With ωB97M-V//ωB97X-D3(BJ), we obtain for the gas-phase reaction WF6 + SiH(OSiH3)3 → WHF5 + SiF(OSiH3)3 (second reactant: a molecular model of a hydride; surface modeled: silica) (remark: not checked against measurements) a singlet TS enthalpy relative to isolated reactants (T = 298 K) of 92.1 kJ/mol.